{"formula": "Zr2TiS6", "sg": "P-31c", "xc": "vdW-DF3-opt1", "remark": "doubtful: it includes the strain energy of another functional's geometry", "energy measured from that of the P-31m ordering with an unlike-pair fraction of 67% [meV atom⁻¹]": -0.166}